Compound & Symmetry & Case & experiment & Functional & Calculated energy gap [eV] \\
\hline
tetragonal ScAsTe & #129 & - & - & DFT-HSE06 & 0.00 \\
HgGaBr4 & P-1 & - & - & DD-r2SCANH & 4.18 \\
half-Heusler HfNiSn & #216 & - & band gap = 0.22 eV (half-Heusler, approximate, undoped) & GW (G0W0@PBE) & 0.98 \\
C4H11NO2Te & Pmn21 & - & - & DFT (LDA) & 2.96 \\
K2SnBr6 & Fm-3m & on the lattice of K2SnCl6 & - & DFT-HSE06 & 1.84 \\
InAl4P4As & R3m & on the lattice of GaAl4P4As & - & DFT-HSE06 & 1.78 \\
hexagonal BaHOBr & #186 & lattice fixed to that of SrHOBr & - & TASK & 6.89 \\
Sr2YO3 & P-3m1 & P-3m1 order with 33% unlike pairs & - & DFT-r2SCAN & 0.00 \\